DFT results

Within r²SCAN, NaPuMo2O8 (sodium plutonium molybdenum oxide) (space group I-4) is found to have a nearest neighbours (Mo–O) of 1.78 Å, a nearest neighbours (Pu–O) of 2.43 Å and a nearest neighbours (Na–O) of 2.49 Å. intermetallic NiZn2 (space group Cmcm) was studied in r²SCAN, where its nearest neighbours (Ni–Zn) equals 2.51 Å and its nearest neighbours (Zn–Zn) equals 2.53 Å. Within r²SCAN, langbeinite-type Tl2Cd2S3O12 is found to have a nearest neighbours (S–O) of 1.47 Å, a nearest neighbours (Cd–O) of 2.25 Å and a nearest neighbours (Tl–O) of 2.92 Å. CdCuGe2O6 (space group C2/c) was studied in r²SCAN+U, where its nearest neighbours (Ge–O) equals 1.74 Å, its nearest neighbours (Cu–O) equals 1.88 Å and its nearest neighbours (Cd–O) equals 2.24 Å. Within r²SCAN, YAm2O6 (yttrium americium oxide) (space group Immm) is found to have a nearest neighbours (Am–O) of 2.27 Å and a nearest neighbours (Y–O) of 2.35 Å. intermetallic Fe2Co5Ir (space group I4/mmm) was studied in r²SCAN, where its nearest neighbours (Fe–Co) equals 2.43 Å, its nearest neighbours (Co–Co) equals 2.52 Å and its nearest neighbours (Co–Ir) equals 2.52 Å. intermetallic Sr2Ag3In (space group Cm) was studied in r²SCAN, where its nearest neighbours (Ag–In) equals 2.83 Å, its nearest neighbours (Ag–Ag) equals 2.85 Å and its nearest neighbours (Sr–Ag) equals 3.32 Å. Ca2Cu5Zn4 (space group Fmmm) was studied in r²SCAN, where its nearest neighbours (Cu–Zn) equals 2.44 Å and its nearest neighbours (Ca–Zn) equals 3.01 Å. Sr2PtGa (space group R3m) was studied in r²SCAN+rVV10, where its nearest neighbours (Pt–Ga) equals 2.53 Å, its nearest neighbours (Sr–Ga) equals 3.24 Å and its nearest neighbours (Sr–Pt) equals 3.24 Å. intermetallic Mg2Ag5Al3 (space group C2/m) was studied in r²SCAN, where its nearest neighbours (Ag–Al) equals 2.64 Å and its nearest neighbours (Mg–Ag) equals 2.75 Å. Within r²SCAN, La2AuZnSi2 (lanthanum gold zinc silicide) (space group P-6m2) is found to have a nearest neighbours (Au–Si) of 2.47 Å, a nearest neighbours (Zn–Si) of 2.47 Å and a nearest neighbours (La–Au) of 3.28 Å. PbF2 (space group Fm-3m) was studied in r²SCAN, where its nearest neighbours (Pb–F) equals 2.56 Å.